- triclinic TlCs4I3Cl2 [#1]: GGA-PBEsol aggregate shear-wave velocity VS 1.088 km s⁻¹, Debye temperature (elastic) 99.79 K